Calculated properties

We ran DFT-r2SCAN on Zr4InC3 (P6_3/mmc, hexagonal) and found that its field gradient Vzz (In) is -25.4 ×10²¹ V/m², its field gradient's asymmetry (In) is 0.00, its quadrupole coupling size (In) is 475 MHz and its highest NQR line (In) is 79.1 MHz.
We ran DFT-r2SCAN on SrNiGa4 (Cmcm) and found that its mean Bader basin volume (Sr) is 17.5 Å³, its mean Bader basin volume (Ni) is 15.3 Å³ and its mean Bader basin volume (Ga) is 19.4 Å³.
When Sr2Pt4Al3Ge (P-4m2, tetragonal) is calculated with DFT-r2SCAN, the permittivity at 633 nm (ε1) is -9.6 and the permittivity at 633 nm (ε2) is 18.
We ran DFT-r2SCAN on ScRh2Ge2 (I4/mmm, tetragonal) and found that its interband ε2 (3 eV) is 12 and its interband ε2 (5 eV) is 8.2.
We ran DFT-r2SCAN on LaMgZnIn2 (I-4m2, tetragonal) and found that its unscreened plasma energy of free electrons is 3.70 eV, its least unscreened plasma energy over polarisations is 2.85 eV, its lowest plasmon is 11.74 eV, its sunlight absorbed by an opaque piece is 42 %, its daylight through a 10 nm film is 21 % and its width of hyperbolic range is 0.00 eV.
We ran r2SCAN+U on KInUCl6 (P-31c, trigonal) and found that its energy above hull is 73 meV/atom and its density is 3.20 g/cm³.
When Y2CoIr3P4 (P-4m2, tetragonal) is calculated with DFT-r2SCAN, the states at the Fermi level is 0.41 per eV per atom.
We ran DFT-r2SCAN on Sc3MgN (Pm-3m, cubic) and found that its states at the Fermi level per eV per atom of its element (Sc 3d) is 1.13 and its states at the Fermi level per eV per atom of its element (N 2p) is 0.017.